First-principles data

Task: estimate the LAK on r2SCAN geometries result for a Ga atom (bonded to 4 O; 3.81 Å from the defect) at an O vacancy holding two H (charge 0; as two H on metals; the missing O was bonded to 3 Ga; nearest metals Ga at 2.0 Å, Ga at 2.0 Å, Ga at 2.5 Å, Ga at 3.2 Å and Ga at 3.6 Å) in amorphous In-Ga mixed oxide with a molar In-to-Ga ratio of 1:5 (remark: such values missed their lab check; a learned potential made the glass).
Answer: ⁷¹Ga NMR quadrupolar coupling parameter C_Q 20.4 MHz

Q: What does r2SCAN with semicore states give for a Ga atom (bonded to 4 O at 1.80 to 1.86 Å) in amorphous Ga-Zn mixed oxide with a molar Ga-to-Zn ratio of 1:5 (undefected host, quenched structure no. 1) (remark: such values missed their lab check; a learned potential made the glass)?
A: The ⁷¹Ga NMR quadrupolar coupling parameter C_Q is 19.2 MHz.

Task: estimate the DFT (r2SCAN) result for a Ga atom (bonded to 4 O; 3.07 Å from the defect) at an O vacancy (charge 0; the missing O was bonded to 3 Ga; nearest metals Ga at 1.7 Å, Ga at 1.9 Å, Ga at 3.1 Å, Ga at 3.2 Å and Ga at 3.7 Å) in amorphous Ga2O3 (a-Ga2O3) (remark: such values missed their lab check; a learned potential made the glass; includes a lasting rearrangement of the glass).
Answer: ⁷¹Ga NMR quadrupolar coupling parameter C_Q -21.8 MHz and asymmetry ηQ of the quadrupole coupling tensor 0.33

Q: What does HSE06 on r2SCAN geometries give for a Ga atom (bonded to 4 O; 2.95 Å from the defect) at an O vacancy holding one H (charge -1; as H on metal; the missing O was bonded to 1 In, 1 Ga and 1 Zn; nearest metals Ga at 1.7 Å, In at 2.1 Å, Zn at 2.5 Å, Ga at 2.9 Å and Ga at 3.1 Å) in amorphous In-Ga-Zn-O (In:Ga:Zn = 1:2:1) (remark: such values missed their lab check; a learned potential made the glass; it may ionize in a larger cell; metals trap two of the electrons, and in HSE06 such forms are almost never as stable as charge +1)?
A: The ⁷¹Ga NMR quadrupolar coupling parameter C_Q is 18.3 MHz.

Task: estimate the r2SCAN with semicore states result for a Ga atom (bonded to 5 O at 1.84 to 2.13 Å) in amorphous In-Ga-Zn oxide (In:Ga:Zn = 2:2:1) (defect-free, quenched sample 5) (remark: such values missed their lab check; a learned potential made the glass).
Answer: ⁷¹Ga NMR quadrupolar coupling parameter C_Q 8.7 MHz

Q: What does HSE06 on r2SCAN geometries give for a Ga atom (bonded to 4 O at 1.84 to 1.90 Å) (the higher in coupling of 2 such) in amorphous InGaZnO4 (a-InGaZnO4) (undefected host, quenched structure no. 3) (remark: such values missed their lab check; a learned potential made the glass)?
A: The ⁷¹Ga NMR quadrupolar coupling parameter C_Q is 15.2 MHz.

Q: What does r2SCAN with semicore states give for a Ga atom (bonded to 5 O at 1.89 to 2.00 Å) in amorphous In-Ga-Zn-O (In:Ga:Zn = 2:1:1) (undefected host, quenched structure no. 3) (remark: such values missed their lab check; a learned potential made the glass; the sign means little, as η is near 1)?
A: The ⁷¹Ga NMR quadrupolar coupling parameter C_Q is -13.6 MHz.

Q: What does r2SCAN with semicore states give for a Ga atom (bonded to 4 O at 1.83 to 1.99 Å) in amorphous In-Ga-Zn-O (In:Ga:Zn = 1:3:6) (undefected host, quenched structure no. 3) (remark: such values missed their lab check; a learned potential made the glass)?
A: The ⁷¹Ga NMR quadrupolar coupling parameter C_Q is 25.9 MHz.

Task: estimate the DFT (r2SCAN) result for a Ga atom (bonded to 4 O at 1.84 to 1.88 Å) in amorphous In-Ga-Zn oxide (In:Ga:Zn = 2:3:1) (defect-free, quenched sample 2) (remark: such values missed their lab check; a learned potential made the glass).
Answer: ⁷¹Ga NMR quadrupolar coupling parameter C_Q 13.2 MHz and asymmetry ηQ of the quadrupole coupling tensor 0.59

Q: What does HSE06 on r2SCAN geometries give for a Ga atom (bonded to 5 O; to 4 O without the defect; 2.45 Å from the defect) at an O vacancy holding two H (charge +2; as one H on metal and a hydroxyl; the missing O was bonded to 2 In and 1 Ga; nearest metals In at 2.1 Å, In at 2.4 Å, Ga at 2.4 Å, Ga at 3.2 Å and Zn at 3.5 Å) in amorphous In-Ga-Zn-O (In:Ga:Zn = 3:1:2) (remark: such values missed their lab check; a learned potential made the glass)?
A: The ⁷¹Ga NMR quadrupolar coupling parameter C_Q is -18.9 MHz.

Task: estimate the LAK on r2SCAN geometries result for a Ga atom (bonded to 4 O; 3.05 Å from the defect) at an O vacancy (charge 0; the missing O was bonded to 1 In and 3 Ga; nearest metals In at 1.5 Å, Ga at 1.6 Å, Ga at 2.7 Å, Ga at 2.7 Å and Ga at 3.1 Å) in amorphous In-Ga mixed oxide with a molar In-to-Ga ratio of 1:1 (remark: such values missed their lab check; a learned potential made the glass; includes a lasting rearrangement of the glass; the sign means little, as η is near 1).
Answer: ⁷¹Ga NMR quadrupolar coupling parameter C_Q 14.2 MHz

Task: estimate the HSE06 on r2SCAN geometries result for a Ga atom (bonded to 4 O; 2.37 Å from the defect) at interstitial H (charge -1; as a hydroxyl; nearest metals Ga at 2.4 Å, Ga at 2.4 Å, In at 2.6 Å, In at 2.6 Å and Ga at 3.0 Å) in amorphous In-Ga-Zn-O (In:Ga:Zn = 1:3:2) (remark: such values missed their lab check; a learned potential made the glass; it may ionize in a larger cell; metals trap two of the electrons, and in HSE06 such forms are almost never as stable as charge +1).
Answer: ⁷¹Ga NMR quadrupolar coupling parameter C_Q 18.4 MHz

Q: What does HSE06 on r2SCAN geometries give for a Ga atom (bonded to 5 O at 1.89 to 2.00 Å) in amorphous Ga-Zn mixed oxide with a molar Ga-to-Zn ratio of 5:1 (undefected host, quenched structure no. 1) (remark: such values missed their lab check; a learned potential made the glass)?
A: The ⁷¹Ga NMR quadrupolar coupling parameter C_Q is 25.4 MHz.

Q: What does LAK on r2SCAN geometries give for a Ga atom (bonded to 4 O; 3.51 Å from the defect) at interstitial H (charge -1; as H on metal; nearest metals Zn at 1.7 Å, Zn at 1.7 Å, Zn at 2.6 Å, Ga at 2.6 Å and Zn at 3.4 Å) in amorphous Ga-Zn mixed oxide with a molar Ga-to-Zn ratio of 1:2 (remark: such values missed their lab check; a learned potential made the glass; usually not the lowest form at this charge)?
A: The ⁷¹Ga NMR quadrupolar coupling parameter C_Q is -12.7 MHz.